DFT results

Calculations on monoclinic Ni3 Ru4 (001) [No. 12] (film 15.2 angstroms in thickness) with r²SCAN+rVV10 yield a density of electronic states g(E) within roughly 0.2 eV on either side of the Fermi level of 1.083 states/eV per atom.
With MACE-MPA-0 (machine-learned potential), we obtain for a neutral missing Mn atom (v_Mn) in tetragonal Ba1 Mn4 P4 Y1 [No. 123] (40-atom host supercell, chemical potentials taken from the elemental phases) a defect formation energy of 1.46 eV.
With HSE06, we obtain for monoclinic Hf4 Ni1 Pd3 Ti4 [No. 6] (remark: doubtful: it includes the strain energy of another functional's geometry) a heat of formation of -0.43 eV/atom.
With WC, we obtain for Cu substituting for Os in OsSi [Pm-3m] (1 in 16) a density of electronic states g(E) within roughly 0.4 eV on either side of the Fermi level of 0.220 states/eV per atom.